Calculated properties

When a surface Co atom (bonded to 9 Co, and to Cl and In of the adsorbate; 0.1 Å above the adsorbate-free surface's top heavy atom) beside reacted InCl3 (split into In (on Co) and 3 × Cl (on Co)) on bare (0001)-oriented cobalt surface (coverage 1.19 per nm²) is calculated with r²SCAN on r²SCAN+rVV10 geometries (remark: other products may be lower), the ground-state QTAIM charge of Co is 0.06 e, the Bader charge of Co with the core hole (hole charge included) is -0.04 e, the Co local magnetic moment (spin part, ground state) is 1.81 Bohr magnetons and the Co local spin moment in the core-ionized state is 0.49 Bohr magnetons.